* tetragonal Ba<sub>2</sub>MoO<sub>5</sub> in I4mm: DFT-r2SCAN m<sub>h</sub>* (ab plane) 9.3 mₑ, hole effective mass along the c axis 36 mₑ
* rhombohedral beryllium telluride in R-3m: r²SCAN+rVV10 m<sub>h</sub>* (ab plane) 0.36 mₑ, hole effective mass along the c axis 4.4 mₑ
* orthorhombic ordered KI<sub>0.25</sub>Br<sub>0.5</sub>Cl<sub>0.25</sub> in Imma: r²SCAN+rVV10 hole effective mass along the a axis 0.84 mₑ, hole effective mass along the b axis 28 mₑ, hole effective mass along the c axis 29 mₑ
* monoclinic Rb<sub>2</sub>PbHg<sub>2</sub>Te<sub>4</sub> in C2/m: r²SCAN+rVV10 hole effective mass along the b axis 0.39 mₑ, hole effective mass at 2 degrees from the crystallographic c direction 0.74 mₑ, hole effective mass m<sub>h</sub>* at 2° from the (100) normal 17 mₑ
* orthorhombic ordered Cd<sub>0.5</sub>Zn<sub>0.5</sub>NiF<sub>4</sub> in Cmmm: r²SCAN+U hole effective mass along the b axis 3.0 mₑ, hole effective mass along the a axis 3.4 mₑ, hole effective mass along the c axis 4.3 mₑ
* triclinic Li<sub>2</sub>CuHgCl<sub>6</sub> in P1: DFT-r2SCAN hole effective mass m<sub>h</sub>* at 15° from [010] 8.1 mₑ, effective hole mass along a direction tilted 19° from the normal to the a–b plane 9.4 mₑ, hole effective mass at 25° from [1−11] 27 mₑ
* Cs2CdH2Br6 in C2/m: r²SCAN+rVV10 hole effective mass along the b axis 0.53 mₑ, hole effective mass at 6 degrees from the crystallographic c direction 3.2 mₑ, hole effective mass m<sub>h</sub>* at 6° from the (100) normal 33 mₑ
* monoclinic MgV<sub>2</sub>O<sub>4</sub> in Cm: r²SCAN+U hole effective mass along the a axis 3.3 mₑ, hole effective mass along the b axis 6.7 mₑ